DFT results

According to HSE06, Fe6GaSi in P4/mmm, no. 123 has a density of states within about 0.4 eV of the Fermi energy of 0.393 states/eV per atom, a spin polarization around the Fermi energy of -39.50 % and a maximum site-projected spin moment of 2.871 Bohr magnetons.
According to SCAN, v_Ge^{×} (4-fold site) in Ru3Ge7 in Im-3m, no. 229 (40-atom cell) has a density of states within about 0.4 eV of the Fermi energy of 0.457 states/eV per atom.
According to r2SCAN, C substituting for Si (site 1 of 7) in Sn4Ge5Si7 in Cm (1 in 14) has a density of states within about 0.4 eV of the Fermi energy of 0.071 states/eV per atom.
At the vdW-DF2 level, Se_P (9-fold site) in Mn3Ru3ZnP4 in P-6m2, no. 187 (1 in 12) shows a density of states within about 0.4 eV of the Fermi energy of 0.717 states/eV per atom, a spin polarization around the Fermi energy of -11.88 %, a net spin magnetisation per cell of 19.23 Bohr magnetons and a maximum site-projected spin moment of 2.212 Bohr magnetons.